As₄MoNb (P2/m, no. 10)
functional: DFT (LDA)
remark: doubtful: it includes the strain energy of another functional's geometry
formation energy per atom: -0.44 eV per atom

CuO₃Si (Pmma, no. 51)
functional: LAK
remark: not the ground state; doubtful: it includes the strain energy of another functional's geometry
formation energy per atom: -2.19 eV per atom

Mo₂NbSe₈Ta (Cm, no. 8)
functional: r²SCAN+D3(BJ)
formation energy per atom: -0.84 eV per atom

H₄N₄Ti₃Zr (I4mm, no. 107)
functional: PET-MAD-S 1.6 (machine-learned potential)
formation energy per atom: -0.88 eV per atom

V4Pd4AgAu3 (C2)
functional: WC
remark: doubtful: it includes the strain energy of another functional's geometry
formation energy per atom: -0.12 eV per atom

O₄Sr₂Tc (I4/mmm, no. 139)
functional: DFT-PBEsol
formation energy per atom: -2.42 eV per atom

AgMg₂Sc₃ (P4/mmm, no. 123)
functional: DFT-HSE06
formation energy per atom: -0.13 eV per atom

Sc3RuGa2Zn3 (P-62m)
functional: DFT-r2SCAN
formation energy per atom: -0.48 eV per atom

HfTiMoPd (P4mm)
functional: mBEEF
formation energy per atom: -0.49 eV per atom

MgO₄V₂ (P3m1, no. 156)
functional: MS0
remark: doubtful: the cell isn't fully relaxed
formation energy per atom: -2.77 eV per atom

AgBSe2 (I-42d)
functional: r²SCAN+D3(BJ)-ATM
formation energy per atom: -0.13 eV per atom

F₆HgNaRb₂ (I4/m, no. 87)
functional: DFT-r2SCAN
formation energy per atom: -2.33 eV per atom

Ti3VB4 (Cm)
functional: DFT-r2SCAN
formation energy per atom: -0.88 eV per atom

Ga₃RuZr₂ (P6₃/mmc, no. 194)
functional: DFT-PBEsol
formation energy per atom: -0.63 eV per atom

Ag₃PSe₄ (Pmn2₁, no. 31)
functional: DFT-PBEsol
formation energy per atom: -0.07 eV per atom

Cd2TaN3 (C2/m)
functional: DFT-HSE06
remark: doubtful: it includes the strain energy of another functional's geometry
formation energy per atom: -0.15 eV per atom

B₄Hf₃N₄Sn₅ (Cm, no. 8)
functional: MS0
remark: doubtful: it includes the strain energy of another functional's geometry
formation energy per atom: -0.12 eV per atom

MnPt₇Si₂ (I4/mmm, no. 139)
functional: DFT (LDA)
remark: not the ground state; doubtful: it includes the strain energy of another functional's geometry
formation energy per atom: -0.48 eV per atom

Bi₄Cs₃H₄Rb (P1, no. 1)
functional: DFT-r2SCAN
formation energy per atom: -0.25 eV per atom

In₆Mn₃Zr (Pm, no. 6)
functional: DFT-PBEsol
formation energy per atom: 0.11 eV per atom

Mo₄V (C2/m, no. 12)
functional: PET-OMat-S (machine-learned potential)
formation energy per atom: -0.07 eV per atom

CrHf₄N₃ (P6₃/mmc, no. 194)
functional: DFT-PBEsol
formation energy per atom: -1.29 eV per atom

TaWS3Te (Cm)
functional: r²SCAN+D3(BJ)
formation energy per atom: -0.88 eV per atom

BaBi₄O₈Sr (Cm, no. 8)
functional: r²SCAN+rVV10
remark: doubtful: it includes the strain energy of another functional's geometry
formation energy per atom: -1.91 eV per atom